{"formula": "tetragonal Sc5Au4Al", "sg": "P4/mmm", "xc": "r²SCAN", "states at the Fermi level per eV per atom of its element (Sc 3d)": 0.76, "states at the Fermi level per eV per atom of its element (Au 5d)": 0.099, "states at the Fermi level per eV per atom of its element (Al 3p)": 0.24}
{"formula": "monoclinic Ba3PdIn", "sg": "C2/m", "xc": "r²SCAN", "states at the Fermi level per eV per atom of its element (Ba 5d)": 0.53, "states at the Fermi level per eV per atom of its element (Pd 4d)": 0.057, "states at the Fermi level per eV per atom of its element (In 5s)": 0.029, "states at the Fermi level per eV per atom of its element (In 5p)": 0.78}